When SrMg₂Sb₂ in P3̄m1 ((0001) plane strained biaxially by +2%) is calculated with GW (G₀W₀@PBE), the calculated smallest direct gap is 1.803 eV.
We ran PBEsol on RuIrAgCu in P3m1 and found that its ΔEf is 0.18 eV per atom.